{"formula": "monoclinic Y5SnTe5", "sg": "C2/m, no. 12", "xc": "r²SCAN+rVV10", "calculated E_gap with SO coupling [eV]": 0.00}
{"formula": "tetragonal Ba2YbTaO6", "sg": "I4/m, no. 87", "xc": "r2SCAN", "E_form [eV atom⁻¹]": -3.38}
{"formula": "monoclinic Ba2PaP3", "sg": "C2/m, no. 12", "xc": "r²SCAN+rVV10", "Pa–P nearest-neighbor distance [Å]": 2.81, "Ba–P nearest-neighbor distance [Å]": 3.09}
{"formula": "Mg5Ag4Al", "sg": "P4/mmm", "xc": "r2SCAN", "silver 4d density of states at the Fermi energy per eV per silver atom": 0.029, "aluminum 3p density of states at the Fermi energy per eV per aluminum atom": 0.51}
{"formula": "SrCa2Pd", "sg": "Cmcm", "xc": "r2SCAN", "magnitude of the Ca quadrupole coupling constant [MHz]": 1.06, "max. NQR freq. (Ca) [MHz]": 0.225, "electric field gradient V_zz at Pd [×10²¹ V/m²]": 4.99, "EFG asymmetry parameter η at the Pd site": 0.41, "magnitude of the Pd quadrupole coupling constant [MHz]": 79.6, "max. NQR freq. (Pd) [MHz]": 23.1}
{"formula": "orthorhombic Sr5GeBi2", "sg": "Pnma, no. 62", "xc": "r²SCAN+rVV10", "hull distance [meV atom⁻¹]": 0.0, "E_coh [eV atom⁻¹]": 3.34, "density [g/cm3]": 5.27, "E_form (SOC) [eV atom⁻¹]": -0.969}
{"formula": "orthorhombic Ba2In3Ge", "sg": "Pmm2, no. 25", "xc": "r2SCAN", "reflectance trough wavelength [nm]": 520, "R_min at the reflectivity dip [%]": 39}
{"formula": "triclinic C14H26N4", "sg": "P-1, no. 2", "xc": "r²SCAN+rVV10", "C–H nearest-neighbor distance [Å]": 1.09, "C–N nearest-neighbor distance [Å]": 1.30, "distance between nearest nitrogen atoms [Å]": 1.33}